complex of one oxygen vacancy and 2 hydrogen atoms near the a-Al₂O₃/a-InGaZnO₄ interface, 1.6 angstroms inside the InGaZnO₄ (amorphous) from interface 2 | r2SCAN meta-GGA (remark: one site in one model; the passivant doesn't stay bonded at the defect; not checked against measurements) | binding energy (positive if bound) relative to 2 free H atoms (charge 0 before and after): 4.03 eV
amorphous In-Ga-Zn oxide (In:Ga:Zn = 5:1:6), In atom (neighbours O at 2.03, 2.09, 2.10, 2.16 and 2.37 Å; nearest metal In at 3.09 Å; 2.66 Å from the defect) at interstitial H (charge +1; as a hydroxyl; nearest metals In at 2.6 Å, In at 2.6 Å, In at 2.7 Å, In at 2.8 Å and Zn at 3.5 Å) | HSE06 on r2SCAN geometries (remark: such values missed their lab check, which had only other elements; a learned potential made the glass; includes a lasting rearrangement of the glass) | quadrupole coupling C_Q of ¹¹⁵In: -283 MHz | field-gradient asymmetry η: 0.51
amorphous In-Ga-Zn oxide (In:Ga:Zn = 4:1:1), O atom (neighbours Ga at 2.05 Å (which has 5 O), In at 2.11 Å (5 O), In at 2.24 Å (6 O), In at 2.29 Å (6 O)), defect-free, quenched sample 1, 1 eV broadening, energy scale calibrated to ZnO's measured peak | LAK with a full core hole on r2SCAN geometries (remark: not checked against measurements; a learned potential made the glass) | peak cross-section of the O K-edge absorption (1st of 2 peaks): 1.12 Mb | peak cross-section of the O K-edge absorption (2nd of 2 peaks): 0.74 Mb
gas-phase dissociative ionization e⁻ + disilazane → NSi2H6⁺ (rearranged) + H + 2 e⁻ | r2SCAN-D4//ωB97X-D3(BJ) (remark: not checked against measurements) | thermochemical threshold energy at 0 K: 10.44 eV
(0001)-oriented α-Al₂O₃ with a hydroxylated surface, 15.3 bridge-bonded OH per nm², reaction Ru(dmbd)(CO)3 → Ru(dmbd)(CO)2* + CO (neutral ligand's displacement; dmbd = 2,3-dimethylbutadiene), slab model with a 1.37 nm² lateral cell | transition-state theory on HSE06-D3(BJ)//r2SCAN+rVV10 (remark: not checked against measurements) | log10 of the rate constant of crossing the barrier in s⁻¹ (from the adsorbed state, 100 °C): -9.0 | log10 of the rate constant of crossing the barrier in s⁻¹ (from the adsorbed state, 200 °C): -4.1 | log10 of the rate constant of crossing the barrier in s⁻¹ (from the adsorbed state, 300 °C): -0.9 | log10 of the rate constant of crossing the barrier in s⁻¹ (from the adsorbed state, 400 °C): 1.3
reduced-density amorphous InGaZnO₄ (ρ = 4.75 g cm⁻³), O atom (bonded to 2 In, 1 Ga and 1 Zn; 3.32 Å from the defect) at interstitial H (charge -1; as a hydroxyl; nearest metals Zn at 2.6 Å, In at 2.7 Å, Ga at 2.7 Å, Zn at 2.8 Å and Ga at 2.9 Å) | HSE06 on r2SCAN geometries (remark: such values missed their lab check; a learned potential made the glass; metals trap two of the electrons, and in HSE06 such forms are almost never as stable as charge +1; includes a lasting rearrangement of the glass) | quadrupole coupling C_Q of ¹⁷O: -2.28 MHz
ordered Hf₀.₅Zr₀.₅O₂ (Pc), point defect Ti_Hf, polar orthorhombic phase, Hf and Zr in alternate (001) planes, charge +1, spin 1/2, about C1 symmetry, nucleus: Hf with 7 O at 2.02 to 2.52 Å, 4.66 Å from the atom with the most spin | PBEsol on HSE06 geometries (remark: a lower, rearranged state exists) | net spin on the atom (in its Voronoi cell): 0.001 electrons
(2×2) phase of fcc-site O on Ir(111) at 1/4 ML coverage, surface Ir atom (bonded to 9 Ir, and to O of the adsorbate; 1.2 Å below the adsorbate-free surface's top heavy atom) beside intact adsorbed acetylacetone (enol), adsorbed at a surface density of 0.98 × 10¹⁴ per cm² | r2SCAN+rVV10 (remark: a bond of the surface opens) | shortest bond length Ir-Ir: 2.68 Å | longest bond length Ir-Ir: 2.75 Å | bond length Ir-O (to the adsorbate): 2.13 Å
4H-SiC, point defect Cᵢ, 4H polytype, charge -1, Cs symmetry, atom: the defect's C, with 1 C and 3 Si as neighbours | r2SCAN meta-GGA | single-atom (Einstein) wavenumber (stiffest axis, with all other atoms held): 964 cm-1 | single-atom (Einstein) wavenumber (middle axis, with all other atoms held): 928 cm-1 | single-atom (Einstein) wavenumber (softest axis, with all other atoms held): 575 cm-1
HCl adsorbed on Si(100)-(2×1), with one H on each dimer atom, coverage 0.85 per nm², intact | RPA@PBEsol//r2SCAN+rVV10 (remark: not checked against measurements) | adsorption energy (negative if bound): -0.11 eV
2H-MoS₂, point defect Ta_Mo, 2H polytype, at the measured lattice, charge -1, atom: S with 2 Mo at 2.41 Å and 1 Ta at 2.44 Å, 2.4 Å from the defect | r2SCAN meta-GGA | Bader charge of S (ground state): -0.72 e | change in the Bader charge of S (from the perfect crystal): -0.10 e
β-Si₃N₄(0001) (NH₂: 6.0 nm⁻², NH: 6.0 nm⁻²), etch step (*N)2SiF2 + H2S(g) → (*N)SiF2(SH) + *NH (H2S breaking the Si-N back bond; once the site has reacted with 1 HF; the site also has a dative bond to *NH2), simulation box with 1.50 nm² in-plane area | transition-state theory on r2SCAN+rVV10 (remark: this method missed its lab check on barriers) | log10 of the rate of crossing the barrier in s⁻¹ (from the gas at 1 Torr, per free site, 25 °C): -41.2 | log10 of the rate of crossing the barrier in s⁻¹ (from the gas at 1 Torr, per free site, 250 °C): -22.8 | log10 of the rate of crossing the barrier in s⁻¹ (from the gas at 1 Torr, per free site, 600 °C): -12.9 | log10 of the rate constant of crossing the barrier in s⁻¹ (from the adsorbed state, 25 °C): -37.7 | log10 of the rate constant of crossing the barrier in s⁻¹ (from the adsorbed state, 250 °C): -16.8 | log10 of the rate constant of crossing the barrier in s⁻¹ (from the adsorbed state, 600 °C): -5.6